Calculated properties

When a surface As atom (bonded to 3 Ga, and to Ti of the adsorbate; 0.2 Å below the adsorbate-free surface's top heavy atom) beside intact adsorbed Ti(NMe2)4 on clean (110)-oriented GaAs surface (coverage = 0.74/nm2) is calculated with r2SCAN ΔSCF on r2SCAN+rVV10 geometries (remark: its lab check passed, but had no case like this; its calibration, in a metal, may not carry over), the As 3d5/2 BE (vs. E_vac of the adsorbate-free surface, one-point calibration to experiment) is 45.22 eV.